DFT results

| crystal | symmetry | system | theory | remark | result |
|---|---|---|---|---|---|
| the reaction CH* → C* + H* on Si-terminated TiSi(210) (axes b < c < a) | - | - | harmonic transition-state theory on rev-vdW-DF2 | this method missed its lab check on barriers; the surface itself rearranges | log10 of the site-normalized backward rate constant in s⁻¹ at unit coverages, 300 °C 7.2 |
| reaction Ru(EtCp)(dmpd)* + O* → Ru(CH3C(CH2)CC(CH2)CH3)(EtCp)* + OH* on Ru(10-11) | - | dmpd: 2,4-dimethylpentadienyl | RPBE//rev-vdW-DF2 | - | E_act vs. separately adsorbed reactants 1.68 eV |
| monoclinic P21/c HfO2 with 6.25% cation-site Mg doping and 3.12% of O sites vacant for charge compensation | - | 0 GPa, Hf30Mg2O62 quasirandom supercell, single configuration | PBEsol | not checked against measurements | orientationally averaged ε∞ 4.80 |
| (0001)-oriented α-Al2O3 with a hydroxylated surface, 15.3 bridge-bonded OH per nm² | - | reaction O-H* + AlEt3 → O-AlEt2* + C2H6 (first ligand exchange), 1.37 nm² supercell | ωB97M-V//r2SCAN+rVV10 | r2SCAN+rVV10 missed its lab check on barriers; a higher saddle may lie on the way | energy barrier measured from the adsorbed state 0.79 eV; transition-state energy relative to the separated reactants -1.06 eV; Ea,rev (from adsorbed products) 1.63 eV |
| diamond cubic Si | Fd-3m | vacancy of Si next to a vacancy of Si, charge -1, spin 1/2, about Cs symmetry, nucleus: Si with 3 Si at 2.37 to 2.44 Å, 4.36 Å from the atom with the most spin, mean of 2 alike | HSE06 | the ground state is unsure; may not be the lowest state of this charge; may be spin-contaminated; not the lowest state that a search found | Voronoi spin population of the atom 0.049 electrons; integrated s spin density inside the atomic PAW sphere 0.011 electrons; spin-up minus spin-down p occupation in the atom's PAW sphere 0.015 electrons; atomic d spin population ρd (PAW sphere) -0.002 electrons |
| amorphous phase of In-Ga-Zn-O with 3:1:1 cation stoichiometry | - | O atom (bonded to 2 In and 2 Zn at 2.00 to 2.30 Å), defect-free quenched configuration #2 | HSE06 on r2SCAN geometries | such values missed their lab check; a learned potential made the glass; the sign means little, as η is near 1 | nuclear quadrupole coupling constant C_Q of ¹⁷O 2.12 MHz |
| amorphous Ta2O5 between TiN(001) electrodes | - | model's only Ti atom bonded to five N in the electrode in a stack | PBEsol on r2SCAN geometries | atoms' shifts narrowly missed their lab check; one small model of the interface | Ti 2p XPS chemical shift in the initial-state picture, measured from the mean line position inside the electrode 0.04 eV |
| 2×1 H/Ge(001) surface with one Ga atom dimerized with the first atom | - | reaction H* + H* → H2(g) (recombinative desorption) at neighbouring atoms of two dimers in one row (Ge-H and Ge-H), no hydrogen adsorbed on gallium, 2.56 nm^2 supercell | transition-state theory on RPBE//r2SCAN+rVV10 | r2SCAN+rVV10 missed its lab check on barriers | log10 of the rate coefficient for crossing the barrier, in s⁻¹, at 300 °C 1.7; log10 of the rate coefficient for crossing the barrier, in s⁻¹, at 400 °C 3.4; log10 of the rate coefficient for crossing the barrier, in s⁻¹, at 500 °C 4.7 |
| cobalt–lutetium neutral-atom pair in isolation | - | lowest-lying state found, rV(r)/(Z_1Z_2) in atomic units | scalar-relativistic r2SCAN | not checked against measurements | Coulomb screening factor for atoms 0.3 Å apart 0.114; Coulomb screening factor for atoms 0.35 Å apart 0.0879; Coulomb screening factor for atoms 0.4 Å apart 0.0676; Coulomb screening factor for atoms 0.45 Å apart 0.0526; Coulomb screening factor for atoms 0.5 Å apart 0.0416; Coulomb screening factor for atoms 0.6 Å apart 0.0267 |
| amorphous SiO2 with 4.1 OH per 100 Å² of surface | - | reaction O-H* + MoCl5 → O-MoCl4* + HCl at a full inhibitor layer of benzotriazole (bound by benzotriazole + OH* → C6H4N3* + H2O; 2.1 per nm²), less one molecule per cell,, surface cell area 1.45 nm² | optB88-vdW//r2SCAN+rVV10 | not checked against measurements; one patch of a glass that a learned potential made; the reference layer relaxed to a lower form; the slab has a lower form | transition-state energy relative to the separated reactants -0.30 eV; reaction barrier from the adsorbed state 0.79 eV; TS energy on the inhibited surface relative to that on the uninhibited surface, each at its best site 0.33 eV; ΔE, separated reactants → adsorbed products -0.39 eV; E(separated products) − E(separated reactants) -0.09 eV |
| F_O in a-InGaZnO4 | - | substitution at O sites coordinated to 3 In and 1 Ga, mean of 3 sites | HSE06 | a learned potential made the glass; not checked against measurements; some sites trap no further electrons; some of its traps are shallow in r2SCAN, and may ionise in a larger cell | trap depth Ec − Et (1+/1−) -1.14 eV |
| an isolated pair of neutral O and Au atoms | - | lowest electronic state found, spin-unrestricted | scalar-relativistic r2SCAN | - | total spin squared ⟨S²⟩ at an interatomic distance of 1.1 Å 0.76; total spin squared ⟨S²⟩ at an interatomic distance of 1.2 Å 0.76; total spin squared ⟨S²⟩ at an interatomic distance of 1.3 Å 0.76; total spin squared ⟨S²⟩ at an interatomic distance of 1.4 Å 0.76; total spin squared ⟨S²⟩ at an interatomic distance of 1.5 Å 0.76; total spin squared ⟨S²⟩ at an interatomic distance of 1.6 Å 0.76 |
| the reaction Mo(cyclo[CCHCHCHCHCH])* → Mo* + cyclo[CCHCHCHCHCH]* on Mo/N-terminated β-Mo2N(001) | - | - | harmonic transition-state theory on rev-vdW-DF2 | this method missed its lab check on barriers | log₁₀ of the forward rate constant kf (s⁻¹) at 200 °C 4.5; log₁₀ of the forward rate constant kf (s⁻¹) at 300 °C 6.0; log₁₀ of the forward rate constant kf (s⁻¹) at 400 °C 7.1; log10 of the site-normalized backward rate constant in s⁻¹ at unit coverages, 300 °C 7.4 |
| LiIrIn2 | Fm-3m | geometry optimized at the r²SCAN level | PBEsol + Boltzmann transport with a constant mean free path | the same calculation in r2SCAN missed its lab check | effective carrier density derived from the magnitude of the averaged Hall coefficient at 295 K 8.92 ×10²² cm⁻³; Hall mobility per nm of mean free path at 295 K 0.718 cm²/Vs |
| gaseous W(NH2)3 | - | name: triamidotungsten | ωB97M-V without VV10//ωB97X-D3(BJ) | not checked against measurements | mean static electronic polarizability ⟨α⟩ 11.2 Å³ |
| formation of SiHF2(GeH3) and H2 from HF and SiH2F(GeH3) in aqueous solution | - | non-ionized species at 1 mol·L⁻¹ in pure water, solvent not modeled explicitly | LC-ωPBE-D3(BJ)/SMD//B3LYP-D4 | checked against only a few measurements; the continuum hydrates HF too weakly | ΔrG(25 °C) -104.2 kJ mol⁻¹ |